LiMgN in F-43m, (110) surface | r2SCAN (remark: on (110), next to Li) | r2SCAN H₂(g) dissociative chemisorption barrier 0.06 eV | r2SCAN H₂* dissociation barrier 0.15 eV | r²SCAN transition state energy for dissociative chemisorption of H₂ 0.06 eV
MgTiV₄O₉ in #147, (011̄2) face | r2SCAN (remark: on (01−12), next to O and V) | r2SCAN H₂(g) dissociative chemisorption barrier 0.36 eV | r2SCAN H₂* dissociation barrier 0.64 eV | r²SCAN transition state energy for dissociative chemisorption of H₂ 0.36 eV | E_ads(dissociated H₂, adjacent fragments, r2SCAN) 0.10 eV